Simulation summary

## O14 P4 Ra1 V2 (No. 2)
r²SCAN+U results
vanadium 3d occupation number per atom: 3.0
occupied V 3d band center relative to the valence band maximum: -2.37 eV
phosphorus 3p occupation number per atom: 1.1
occupied P 3p band center relative to the valence band maximum: -7.05 eV
oxygen 2p occupation number per atom: 5.0
occupied O 2p band center relative to the valence band maximum: -4.66 eV

## Au1 N3 Ti4 (No. 194)
DFT-r2SCAN results
gold 5d occupation number per atom: 9.6
Au 5d-band center vs. E$_{F}$ (occupied states): -4.99 eV
titanium 3d occupation number per atom: 2.6
Ti 3d-band center vs. E$_{F}$ (occupied states): -3.30 eV
nitrogen 2p occupation number per atom: 4.2
N 2p-band center vs. E$_{F}$ (occupied states): -5.61 eV

## Ca2Pd2Pt (Immm)
DFT-r2SCAN results
palladium 4d occupation number per atom: 9.5
Pd 4d-band center vs. E$_{F}$ (occupied states): -2.90 eV
platinum 5d occupation number per atom: 9.3
Pt 5d-band center vs. E$_{F}$ (occupied states): -2.73 eV

## YTiBO5 (C2/c)
DFT-r2SCAN results
oxygen 2p occupation number per atom: 4.9
occupied O 2p band center relative to the valence band maximum: -2.39 eV

## Ba4 Bi6 In5 (No. 36)
r²SCAN+rVV10 results
barium 5p occupation number per atom: 6.0
Ba 5p-band center vs. E$_{F}$ (occupied states): -14.43 eV
indium 5s occupation number per atom: 1.5
In 5s-band center vs. E$_{F}$ (occupied states): -5.04 eV
indium 5p occupation number per atom: 1.9
bismuth 6s occupation number per atom: 1.8

## Ag2 Mn1 Se4 Si1 (No. 121)
r²SCAN+rVV10 results
silver 4d occupation number per atom: 9.8
occupied Ag 4d band center relative to the valence band maximum: -3.36 eV
manganese 3d occupation number per atom: 5.3
occupied Mn 3d band center relative to the valence band maximum: -3.07 eV
silicon 3p occupation number per atom: 2.2
selenium 4p occupation number per atom: 4.8

## Al3 Au4 In1 Y2 (No. 115)
DFT-r2SCAN results
yttrium 4d occupation number per atom: 2.0
Y 4d-band center vs. E$_{F}$ (occupied states): -2.26 eV
gold 5d occupation number per atom: 9.6
Au 5d-band center vs. E$_{F}$ (occupied states): -5.47 eV
indium 5s occupation number per atom: 1.1
In 5s-band center vs. E$_{F}$ (occupied states): -6.33 eV

## BeO (P42/mnm)
DFT-r2SCAN results
oxygen 2p occupation number per atom: 5.0
occupied O 2p band center relative to the valence band maximum: -2.59 eV

## C$_{22}$H$_{46}$N$_{6}$S$_{2}$ (No. 2)
r²SCAN+rVV10 results
sulfur 3p occupation number per atom: 4.5
occupied S 3p band center relative to the valence band maximum: -1.01 eV

## Ga1 Ir1 La2 (No. 11)
DFT-r2SCAN results
lanthanum 5d occupation number per atom: 2.1
La 5d-band center vs. E$_{F}$ (occupied states): -2.06 eV
lanthanum 4f occupation number per atom: 0.2
La 4f-band center vs. E$_{F}$ (occupied states): -1.74 eV
iridium 5d occupation number per atom: 8.0
Ir 5d-band center vs. E$_{F}$ (occupied states): -2.58 eV

## Al3 Cu1 La3 (No. 12)
DFT-r2SCAN results
lanthanum 5d occupation number per atom: 2.4
La 5d-band center vs. E$_{F}$ (occupied states): -1.61 eV
lanthanum 4f occupation number per atom: 0.1
La 4f-band center vs. E$_{F}$ (occupied states): -1.11 eV
copper 3d occupation number per atom: 9.7
Cu 3d-band center vs. E$_{F}$ (occupied states): -3.11 eV

## Ce1 Pb2 Rb3 S6 (No. 12)
r²SCAN+rVV10 results
rubidium 4p occupation number per atom: 6.0
Rb 4p-band center vs. E$_{F}$ (occupied states): -10.51 eV
lead 6s occupation number per atom: 1.8
Pb 6s-band center vs. E$_{F}$ (occupied states): -6.57 eV
lead 6p occupation number per atom: 1.6
cerium 5d occupation number per atom: 2.1

## In4 Sc5 Zr1 (No. 123)
DFT-r2SCAN results
indium 5p occupation number per atom: 2.5
In 5p-band center vs. E$_{F}$ (occupied states): -2.52 eV

## Gd2 O11 Ti4 (No. 15)
DFT-r2SCAN results
gadolinium 5d occupation number per atom: 1.1
occupied Gd 5d band center relative to the valence band maximum: -2.53 eV
gadolinium 4f occupation number per atom: 7.1
occupied Gd 4f band center relative to the valence band maximum: -2.06 eV
titanium 3d occupation number per atom: 2.0
occupied Ti 3d band center relative to the valence band maximum: -2.77 eV

## Au7 V1 (No. 225)
DFT-r2SCAN results
vanadium 3d occupation number per atom: 3.8
V 3d-band center vs. E$_{F}$ (occupied states): -1.30 eV
gold 5d occupation number per atom: 9.7
Au 5d-band center vs. E$_{F}$ (occupied states): -4.46 eV

## C$_{20}$H$_{12}$CuN$_{2}$O$_{4}$ (No. 14)
r²SCAN+rVV10 results
nitrogen 2p occupation number per atom: 3.6
occupied N 2p band center relative to the valence band maximum: -5.39 eV
hydrogen 1s occupation number per atom: 0.7
occupied H 1s band center relative to the valence band maximum: -6.35 eV
copper 3d occupation number per atom: 9.3
occupied Cu 3d band center relative to the valence band maximum: -2.22 eV

## Cu1 O6 Sb1 Sn1 (No. 102)
DFT-r2SCAN results
copper 3d occupation number per atom: 8.9
occupied Cu 3d band center relative to the valence band maximum: -3.65 eV
tin 5s occupation number per atom: 0.6
occupied Sn 5s band center relative to the valence band maximum: -6.78 eV
tin 5p occupation number per atom: 0.9
occupied Sn 5p band center relative to the valence band maximum: -4.23 eV

## Ce1 I6 Li1 Rb2 (No. 225)
r²SCAN+U results
rubidium 4p occupation number per atom: 6.0
occupied Rb 4p band center relative to the valence band maximum: -10.96 eV
cerium 5d occupation number per atom: 1.8
cerium 4f occupation number per atom: 1.2
occupied Ce 4f band center relative to the valence band maximum: -0.11 eV
iodine 5p occupation number per atom: 5.5

## Ga1 Mn1 V3 (No. 12)
DFT-r2SCAN results
vanadium 3d occupation number per atom: 4.0
V 3d-band center vs. E$_{F}$ (occupied states): -1.54 eV
manganese 3d occupation number per atom: 5.7
Mn 3d-band center vs. E$_{F}$ (occupied states): -2.47 eV
gallium 4s occupation number per atom: 1.2
Ga 4s-band center vs. E$_{F}$ (occupied states): -7.21 eV

## As1 Eu2 O1 Sb1 Sr2 (No. 107)
r²SCAN+rVV10 results
europium 5d occupation number per atom: 1.4
Eu 5d-band center vs. E$_{F}$ (occupied states): -3.88 eV
europium 4f occupation number per atom: 6.9
Eu 4f-band center vs. E$_{F}$ (occupied states): -0.42 eV
antimony 5s occupation number per atom: 1.6
Sb 5s-band center vs. E$_{F}$ (occupied states): -9.47 eV

## Po5 Rb2 (No. 12)
r²SCAN+rVV10 results
rubidium 4p occupation number per atom: 6.0
Rb 4p-band center vs. E$_{F}$ (occupied states): -11.75 eV
polonium 6p occupation number per atom: 4.3
Po 6p-band center vs. E$_{F}$ (occupied states): -2.42 eV

## K1 Lu1 S4 Si1 (No. 4)
DFT-r2SCAN results
potassium 3p occupation number per atom: 6.0
occupied K 3p band center relative to the valence band maximum: -12.87 eV
lutetium 5d occupation number per atom: 1.8
lutetium 4f occupation number per atom: 14
occupied Lu 4f band center relative to the valence band maximum: -3.88 eV
silicon 3p occupation number per atom: 2.2

## C2 Ga2 Mn1 Nb3 (No. 156)
DFT-r2SCAN results
gallium 4p occupation number per atom: 2.2
Ga 4p-band center vs. E$_{F}$ (occupied states): -3.17 eV
carbon 2p occupation number per atom: 3.2
C 2p-band center vs. E$_{F}$ (occupied states): -4.79 eV

## H10 N6 P2 S1 (No. 14)
r²SCAN+rVV10 results
sulfur 3p occupation number per atom: 4.7
occupied S 3p band center relative to the valence band maximum: -1.18 eV

## Al3 Ge9 La8 (No. 12)
DFT-r2SCAN results
lanthanum 5d occupation number per atom: 2.2
La 5d-band center vs. E$_{F}$ (occupied states): -1.96 eV
lanthanum 4f occupation number per atom: 0.1
La 4f-band center vs. E$_{F}$ (occupied states): -1.46 eV
aluminum 3p occupation number per atom: 2.0
Al 3p-band center vs. E$_{F}$ (occupied states): -2.80 eV

## La6 Ni6 P17 (No. 217)
DFT-r2SCAN results
phosphorus 3p occupation number per atom: 3.6
P 3p-band center vs. E$_{F}$ (occupied states): -3.84 eV

## Pt1 Sc1 Si3 (No. 65)
DFT-r2SCAN results
scandium 3d occupation number per atom: 1.9
Sc 3d-band center vs. E$_{F}$ (occupied states): -2.20 eV
platinum 5d occupation number per atom: 8.9
Pt 5d-band center vs. E$_{F}$ (occupied states): -5.44 eV
silicon 3p occupation number per atom: 2.9
Si 3p-band center vs. E$_{F}$ (occupied states): -4.44 eV

## Mg3HfZr3 (P63/m)
DFT-r2SCAN results
hafnium 5d occupation number per atom: 3.1
Hf 5d-band center vs. E$_{F}$ (occupied states): -1.37 eV
zirconium 4d occupation number per atom: 3.4
Zr 4d-band center vs. E$_{F}$ (occupied states): -1.27 eV

## Al3 La1 Y5 (No. 189)
DFT-r2SCAN results
lanthanum 5d occupation number per atom: 2.5
La 5d-band center vs. E$_{F}$ (occupied states): -1.34 eV
lanthanum 4f occupation number per atom: 0.1
La 4f-band center vs. E$_{F}$ (occupied states): -0.81 eV
yttrium 4d occupation number per atom: 2.0
Y 4d-band center vs. E$_{F}$ (occupied states): -1.37 eV

## C3 Fe17 Gd2 (No. 166)
DFT-r2SCAN results
gadolinium 5d occupation number per atom: 2.4
Gd 5d-band center vs. E$_{F}$ (occupied states): -2.86 eV
gadolinium 4f occupation number per atom: 7.0
Gd 4f-band center vs. E$_{F}$ (occupied states): -4.67 eV
iron 3d occupation number per atom: 6.7
Fe 3d-band center vs. E$_{F}$ (occupied states): -2.66 eV

## In2 Sc1 Y6 (No. 12)
DFT-r2SCAN results
indium 5p occupation number per atom: 2.5
In 5p-band center vs. E$_{F}$ (occupied states): -1.87 eV

## Cu3 In2 La1 (No. 65)
DFT-r2SCAN results
lanthanum 5d occupation number per atom: 2.3
La 5d-band center vs. E$_{F}$ (occupied states): -2.05 eV
lanthanum 4f occupation number per atom: 0.1
La 4f-band center vs. E$_{F}$ (occupied states): -1.61 eV
copper 3d occupation number per atom: 9.7
Cu 3d-band center vs. E$_{F}$ (occupied states): -2.99 eV